Calculated properties

MACE-MPA-0 (machine-learned potential) run on PPtSiZr (space group No. 129) (remark: without LO-TO splitting) finished: highest-frequency Γ mode without LO–TO splitting = 266 cm⁻¹
DFT-PBE run on Ti5VC4 (space group P-3m1) finished: density of electronic states g(E) within roughly 0.2 eV on either side of the Fermi level = 0.420 states/eV per atom